r2SCAN+rVV10 run on hydroxylated α-Al2O3(0001) surface with 15.3 bridging OH groups per nm², N atom (in a molecule with no bond to the surface; bonded to 2 C and Si; accepting an H bond from O) of intact adsorbed SiMe3(NMe2), areal coverage of 0.73 per square nanometer finished: r(N-C) = 1.46 Å, r(N-Si) = 1.76 Å, H-to-acceptor distance in the hydrogen bond received from oxygen = 2.03 Å, perpendicular height above the outermost heavy atom of the adsorbate-free substrate = 2.9 Å
r2SCAN+rVV10 run on ZnO(10-10) (wurtzite, clean surface), N atom (in C6H18N3Zr; bonded to 2 C and Zr, and to Zn of the surface; one of 2 alike) of the adsorbed product of the step Zr(NMe2)4 → Zr(NMe2)3* + NMe2*, areal coverage of 0.75 per square nanometer (remark: the product may have lower forms) finished: r(N-C) = 1.47 Å, r(N-Zr) = 2.25 Å, bond length between adsorbate N and surface Zn = 2.03 Å, perpendicular height above the outermost heavy atom of the adsorbate-free substrate = 1.8 Å
r2SCAN run on HZO (HfZrO4) in Pc, C-for-O substitution complexed with a N-for-O substitution, polar o-phase, alternating Hf and Zr (001) layers, q = -1, at 4-coordinated and 3-coordinated O sites, defect symmetry C1 finished: d(N–C) at the defect = 1.514 Å, total spin moment m_spin = 0 μB
r2SCAN+rVV10 run on OH-terminated m-HfO2(-111) (terminal OH: 2.3 nm⁻², bridging OH: 2.3 nm⁻²), N atom (in C16H41HfN4; bonded to 2 C and Hf; one of 3 alike) of reacted Hf(NEt2)4 (turned into C16H41HfN4 (with H from the slab, on O)), areal coverage of 0.57 per square nanometer (remark: other products may be lower) finished: r(N-C) = 1.45 Å, r(N-Hf) = 2.09 Å, perpendicular height above the outermost heavy atom of the adsorbate-free substrate = 1.6 Å
r2SCAN+rVV10 run on clean (100) surface of TiN, N atom (in C2H6N; bonded to 2 C, and to Ti of the surface) of the adsorbed product of the step Sn(NMe2)4 → Sn(NMe2)3* + NMe2*, areal coverage of 0.86 per square nanometer (remark: the product may have lower forms) finished: r(N-C) = 1.44 Å, bond length between adsorbate N and surface Ti = 2.01 Å, perpendicular height above the outermost heavy atom of the adsorbate-free substrate = 2.1 Å
r2SCAN+rVV10 run on NH2/NH-terminated β-Si3N4(0001) with 6.0 NH2 nm⁻² and 6.0 NH nm⁻², N atom (in a molecule with no bond to the surface; bonded to 2 C and Ta; one of 3 alike) of intact adsorbed Ta(NtBu)(NEt2)3, areal coverage of 0.67 per square nanometer finished: r(N-C) = 1.46 Å, r(N-Ta) = 2.00 Å, perpendicular height above the outermost heavy atom of the adsorbate-free substrate = 3.3 Å
r2SCAN+rVV10 run on F/a-SiO2 at 4.1 F atoms nm⁻², N atom (bonded to 3 C, and to Si of the surface) of intact adsorbed NMe3, areal coverage of 0.69 per square nanometer (remark: one small patch, and a learned potential made the glass; the surface is metastable, as it has a lower form) finished: r(N-C) = 1.48 Å, bond length between adsorbate N and surface Si = 2.16 Å, perpendicular height above the outermost heavy atom of the adsorbate-free substrate = 1.2 Å